{"compound": "Y4ZnPdAu2Al8", "space_group": "Cm", "method": "DFT-PBEsol", "atomic volume [Å^3/atom]": 18.8}
{"compound": "Zn3Al", "space_group": "R-3m", "method": "SevenNet-0 (machine-learned potential)", "atomic volume [Å^3/atom]": 15.4}